First-principles data

bare α-Al2O3 (0001) substrate, surface Al atom (bonded to 4 O; 1.9 Å below the adsorbate-free surface's top heavy atom) beside the adsorbed product of the step SiCl3* → SiCl2* + Cl* (earlier: Si2Cl6 dissociates at its bond to SiCl3; SiCl3 = trichlorosilyl), surface coverage 0.73 nm⁻² / r2SCAN+rVV10 (remark: the product may have lower forms) / shortest Al-O bond distance: 1.72 Å / largest bond length d(Al–O): 2.07 Å